r2SCAN+rVV10 gives LaNi2SbO6 (C2/m) a magnetization M of 0.0 μ_B/atom.
vdW-DF-cx gives NaTaNbSe4 (P3m1, #156) a ΔEf of -0.9 eV atom⁻¹.
HSE predicts that TiOSe (R-3m, #166) has a calculated E_gap of 0.8 eV.
r2SCAN+rVV10 predicts that Li2CoBr4 (Cmmm, #65) has a density of 4.19 g cm⁻³, a ΔE vs. competing phases of 9 meV/atom and an E_coh per atom of 3.27 eV atom⁻¹.
r2SCAN+rVV10 gives NaRhCd3 (P-3m1, #164) a calculated E_gap of 0.0 eV.
r2SCAN0 gives ideal β-cristobalite SiO2 a calculated E_gap of 8.3 eV. Experimentally, SiO2 (amorphous, fused silica) has a band gap of 8.9 eV.
r²SCAN predicts that orthorhombic antiperovskite Ca3PN has a density of 2.63 g cm⁻³, a ΔE vs. competing phases of -114 meV/atom and an E_coh per atom of 4.13 eV atom⁻¹.
GGA-PBE gives TiSe (Pnma, #62) a bulk elastic modulus of 105 GPa.
GGA-PBEsol predicts that PrAcI6 (P-6) has a PBEsol temperature derivative of pressure at constant volume and 300 K of 1.48 MPa/K.
HSE predicts that NaReO4 (I41/amd) has a mean atomic volume of 16 Å3/atom.
r2SCAN+U predicts that La2MgCoO6 (R-3, #148) has a magnetization M of 0.0 μ_B/atom.
r²SCAN predicts that Mg3Ru5RhSn3 (I-4m2, #119) has a mean atomic volume of 16 Å3/atom.